First-principles data

Formula & Symmetry & Case & Method & Remark & Result \\
\hline
RuRh3Co2 & P3m1 & - & HISS & - & density of electronic states g(E) within roughly 0.2 eV on either side of the Fermi level 0.360 states/eV per atom; spin polarization around the Fermi energy -14.17 %; largest atomic spin magnetic moment 2.292 Bohr magnetons \\
LuIrAl & P-62m & - & hybrid DFT (HSE06) & - & density of electronic states g(E) within roughly 0.2 eV on either side of the Fermi level 0.457 states/eV per atom \\
La2Ir & P-3m1 & (10-10) facet, 14.6 Å slab & rev-vdW-DF2 & - & density of electronic states g(E) within roughly 0.2 eV on either side of the Fermi level 1.013 states/eV per atom \\
LaIrAl3 & - & (100)-oriented film, thickness ≈ 9 Å, Ge substituted for the outermost Al & HISS+SOC & doubtful & density of electronic states g(E) within roughly 0.2 eV on either side of the Fermi level 0.453 states/eV per atom \\
AuGa & - & (10-10)-oriented film, thickness ≈ 10 Å, Pb substituted for the outermost Ga & DFT-LDA & doubtful & density of electronic states g(E) within roughly 0.2 eV on either side of the Fermi level 0.385 states/eV per atom \\
V3Cr2Ru & P4/mmm & - & HSEsol & - & density of electronic states g(E) within roughly 0.2 eV on either side of the Fermi level 0.551 states/eV per atom \\
CoPdAu2Sn4 & C2/m & (010) facet, 4.1 Å slab & hybrid DFT (HSE06) & doubtful & density of electronic states g(E) within roughly 0.2 eV on either side of the Fermi level 0.404 states/eV per atom \\
Sc3RuAg2 & P4/mmm & (110) surface, 9.2 Å film & AM05 & - & density of electronic states g(E) within roughly 0.2 eV on either side of the Fermi level 0.889 states/eV per atom \\
AgCu2Al & P4mm & - & r2SCAN+D3(BJ)+SOC & - & density of electronic states g(E) within roughly 0.2 eV on either side of the Fermi level 0.265 states/eV per atom; mean carrier speed at the Fermi energy 10.77 10⁵ m/s \\
ScAlGe & C2/m & - & DFT (r2SCAN) & - & density of electronic states g(E) within roughly 0.2 eV on either side of the Fermi level 0.362 states/eV per atom \\
FeCo5 & P-3m1 & (10-10) surface, 13.6 Å film & DFT (PBEsol) & doubtful: the cells may differ in a second way, such as a distortion that only some of them made, so their differences needn't come from the stated change & density of electronic states g(E) within roughly 0.2 eV on either side of the Fermi level 1.080 states/eV per atom; spin polarization around the Fermi energy -45.09 %; largest atomic spin magnetic moment 2.479 Bohr magnetons \\
ordered Sn0.25Ge0.75 & R-3 & (11-20) facet, 15.5 Å slab & r2SCAN+SOC & - & density of electronic states g(E) within roughly 0.2 eV on either side of the Fermi level 0.295 states/eV per atom \\
Ta2MnRu & P4/mmm & - & LDA (VWN) & - & density of electronic states g(E) within roughly 0.2 eV on either side of the Fermi level 0.928 states/eV per atom; mean carrier speed at the Fermi energy 2.946 10⁵ m/s; largest atomic spin magnetic moment 0.000 Bohr magnetons \\
PdAuSnSb & - & (11-20)-oriented film, thickness ≈ 8 Å, Si substituted for the outermost Sn & optB88-vdW & - & density of electronic states g(E) within roughly 0.2 eV on either side of the Fermi level 0.374 states/eV per atom \\
V2CrS6 & C2/m & 2D sheet, 2-layer slab & DFT-LDA & doubtful: the cells may differ in a second way, such as a distortion that only some of them made, so their differences needn't come from the stated change & density of electronic states g(E) within roughly 0.2 eV on either side of the Fermi level 0.814 states/eV per atom; spin polarization around the Fermi energy 2.02 %; largest atomic spin magnetic moment 1.925 Bohr magnetons \\
BaMg2Au & - & (001)-oriented film, ca. 13 Å thick, in the ordered crystal's own setting, outermost Mg sites occupied by In & DFT (PBEsol) & - & density of electronic states g(E) within roughly 0.2 eV on either side of the Fermi level 0.731 states/eV per atom \\
Sr2Ni3 & P-3m1 & (10-10) surface, 14.0 Å film & DFT (r2SCAN) & - & density of electronic states g(E) within roughly 0.2 eV on either side of the Fermi level 1.022 states/eV per atom \\
Zr6N2O & Pnnm & (001) facet, 19.5 Å slab & DFT (r2SCAN) & - & density of electronic states g(E) within roughly 0.2 eV on either side of the Fermi level 0.611 states/eV per atom \\
PtSn2V2Se10 & Cm & sheet, 2 layers & rVV10 & not the ground state; doubtful & density of electronic states g(E) within roughly 0.2 eV on either side of the Fermi level 0.467 states/eV per atom; spin polarization around the Fermi energy 17.88 %; largest atomic spin magnetic moment 1.146 Bohr magnetons \\
Pt & - & (111)-oriented film, thickness ≈ 9 Å, Ni substituted for the outermost Pt & hybrid DFT (HSE06) & doubtful: the cells may be in different spin or electronic states, so their differences needn't come from the stated change & density of electronic states g(E) within roughly 0.2 eV on either side of the Fermi level 0.474 states/eV per atom; spin polarization around the Fermi energy -41.55 %; largest atomic spin magnetic moment 1.205 Bohr magnetons \\
V2Se3 & P21/m & - & DFT (r2SCAN) & - & density of electronic states g(E) within roughly 0.2 eV on either side of the Fermi level 0.635 states/eV per atom; G_Hill 35.72 GPa; polycrystalline Young's modulus (Hill) 86.00 GPa; νH 0.204; vL (polycrystal) 3.960 km/s; polycrystalline transverse sound velocity 2.416 km/s \\
Y6AlSb2 & P-62m & (10-10) facet, 7.1 Å slab & hybrid DFT (HSE06) & - & density of electronic states g(E) within roughly 0.2 eV on either side of the Fermi level 0.724 states/eV per atom \\
Sc2FePt & P4/mmm & (110) facet, 9.0 Å slab & DFT (PBEsol) & - & density of electronic states g(E) within roughly 0.2 eV on either side of the Fermi level 0.973 states/eV per atom; spin polarization around the Fermi energy -38.80 %; largest atomic spin magnetic moment 2.036 Bohr magnetons \\
V2WCr3 & Cmmm & (100) facet, 8.3 Å slab & rMS-RPBEl & - & density of electronic states g(E) within roughly 0.2 eV on either side of the Fermi level 0.923 states/eV per atom \\
YPo & Fm-3m & (10-10) facet, 3.8 Å slab & hybrid DFT (HSE06) & - & density of electronic states g(E) within roughly 0.2 eV on either side of the Fermi level 0.645 states/eV per atom \\
Ti2TaW2Mo4 & C2/m & (100) facet, 6.4 Å slab & rVV10 & - & density of electronic states g(E) within roughly 0.2 eV on either side of the Fermi level 1.031 states/eV per atom \\
YAg2Al2 & P4/nmm & - & DFT (r2SCAN) & - & density of electronic states g(E) within roughly 0.2 eV on either side of the Fermi level 0.465 states/eV per atom \\
Zr4AuAg & P4/mmm & (110) facet, 6.9 Å slab & hybrid DFT (HSE06) & - & density of electronic states g(E) within roughly 0.2 eV on either side of the Fermi level 1.033 states/eV per atom \\
Co3PdNi6 & P21/m & (010) facet, 5.2 Å slab & DFT (PBEsol) & - & density of electronic states g(E) within roughly 0.2 eV on either side of the Fermi level 1.414 states/eV per atom; spin polarization around the Fermi energy -77.14 %; largest atomic spin magnetic moment 1.951 Bohr magnetons \\
Ta2WC3 & I4/mmm & (001) facet, 13.2 Å slab & DFT-LDA & - & density of electronic states g(E) within roughly 0.2 eV on either side of the Fermi level 0.413 states/eV per atom \\
TiVMoPt & F-43m & - & DFT (r2SCAN) & - & density of electronic states g(E) within roughly 0.2 eV on either side of the Fermi level 1.056 states/eV per atom; mean carrier speed at the Fermi energy 2.527 10⁵ m/s \\
Ni2Sn3 & P63/mmc & (0001) facet, 12.4 Å slab & TASK & doubtful & density of electronic states g(E) within roughly 0.2 eV on either side of the Fermi level 0.432 states/eV per atom \\